When orthorhombic Y₆HfTiO₂ (Pmma, no. 51) (2/2 SL) is calculated with MACE-MPA-0 (machine-learned potential), the cell volume per atom is 22.5 A^3/atom.